Computed values

crystal	method	remark	result
HfIr3 on InAlAs2(110)	r2SCAN with HSE06 band edges	this method failed its lab check	E_c − E_F at the interface 0.57 eV; E_F − E_v at the interface 0.79 eV
C2/m BaBiO3(10-1) on Fd-3m ZnGa2O4(110)	r2SCAN+rVV10	-	ideal work of separation 1.82 J m-2; minimum interfacial distance 1.85 angstrom; interfacial dipole shift -1.05 eV